Q: What does DFT-HSE06 give for a N–Ta defect pair (N_O–Ta_Zr) in m-zirconium oxide (charge -1, spin 1/2, on the O site with 4 Zr at a mean 2.21 Å, about C1 symmetry, nucleus: Ta with 6 O at 2.06 to 2.26 Å and 1 N at 2.11 Å, part of the defect and with the most spin)?
A: The spin density integrated over the atom's Voronoi cell is 0.588 electrons, the s-orbital spin population in the atom's PAW sphere is 0.070 electrons, the p-orbital spin population in the atom's PAW sphere is 0.002 electrons, the d-orbital spin population in the atom's PAW sphere is 0.572 electrons and the f-orbital spin population in the atom's PAW sphere is 0.001 electrons.

Task: estimate the r²SCAN on HSE06 geometries result for Zn replacing La in hexagonal lanthanum(III) oxide (charge 0, spin 1/2, about Cs symmetry, nucleus: La with 7 O at 2.32 to 2.84 Å, 5.28 Å from the atom with the most spin, mean of 2 alike) (remark: a lower, rearranged state exists).
Answer: spin density integrated over the atom's Voronoi cell 0.001 electrons

Q: What does r²SCAN on HSE06 geometries give for a F–F defect pair (F_O–F_O) in polar orthorhombic hafnium dioxide (Pca2₁) (charge +1, spin 1/2, on the O site with 3 Hf at a mean 2.10 Å and the O site with 3 Hf at a mean 2.10 Å, about C1 symmetry, nucleus: Hf with 7 O at 2.07 to 2.25 Å, 3.18 Å from the atom with the most spin) (remark: this charge is never the stable one; the electron may be partly the host's own)?
A: The spin density integrated over the atom's Voronoi cell is 0.211 electrons.

Task: estimate the DD-PBE0 on HSE06 geometries result for B on Si's site next to Cl on C's site in 4H-SiC (P63mc) (4H polytype, charge +1, spin 1/2, on the hexagonal site of C and the quasi-cubic site of Si, about C1 symmetry, nucleus: Si with 4 C at 1.87 to 1.90 Å, 3.14 Å from the atom with the most spin).
Answer: spin density integrated over the atom's Voronoi cell 0.014 electrons